Simulation summary

1. CaMg₂N₂ (10-12) in P-3m1, N termination above Mg, from the bulk band edges: r²SCAN IP 3.98 eV
2. zinc blende GaN in F-43m, O dopant on a N site: DD-RSH-CAM (0/+) level relative to the valence band maximum 3.40 eV, (0/+) level's depth below the conduction band minimum 0.03 eV [experiment: GaN (P63mc): defect level below the conduction band = 32.6 meV, or 0.0326 eV (for O, donor, tentative impurity identification, optical measurements); GaN (wurtzite, P63mc): defect level below the conduction band = 32.3 meV (single crystal, for O, 4.2 K, neutral donor binding energy, O on N site, from hydrogenic fit to measured excitations, two-electron satellite magneto-luminescence)]
3. C14 Laves phase TiCr₂ (10-11), half a plane of Cr termination above TiCr: r²SCAN mean of the two principal surface stresses (tension positive) 2.9 N/m
4. PtO₂ in Cmce: r²SCAN+rVV10 ionisation energy of the monolayer 7.29 eV, electron affinity (EA) of a single layer 5.16 eV, vertical distance between the top and bottom atoms of a layer 1.89 Å, bulk interlayer spacing 4.23 Å, shortest interlayer contact 2.83 Å
5. PtZn₂Al₆ (100) in Immm, PtZn₂Al₆ termination above PtZn₂Al₆: r²SCAN mean of the two principal surface stresses (tension positive) 1.5 N/m
6. AgAl3As2Se2 in P-4m2, interstitial H: HSE (-/+) level relative to the valence band maximum 1.05 eV, (-/+) level's depth below the conduction band minimum 1.02 eV
7. In2Ge2O7 in Fd-3m, Ge and In on each other's sites, charge: 0: r²SCAN energy cost of swapping two nearby atoms 3.37 eV
8. CePtAl₄Ge₂ (10-14) in R-3m, Al termination above Al and Ge: r²SCAN vacuum work function 3.90 eV
9. FeSi-type MnSi, dilute B dopant on a Si site: r²SCAN (remark: with a chemical potential of -0.14 eV for the replaced atom) dissolution energy from the elemental solute 1.26 eV
10. RbCuO in I4/mmm, (110) surface, ending in 2 Rb over CuO2, from the bulk band edges: r²SCAN EA 0.96 eV
11. Ca₂AuN in Cmcm, neutral vacant N site, under nitrogen-rich conditions: r²SCAN defect formation energy (no ionic relaxation) 2.39 eV
12. Zn₂TiO₄ in P4₃22, F dopant on an O site, defect on 8d at 0.02, 0.26, 0.25, under the growth conditions where it forms most easily: r²SCAN with HSE06 band edges (remark: further charges may be stable) defect formation energy E^f for a mid-gap Fermi level -0.84 eV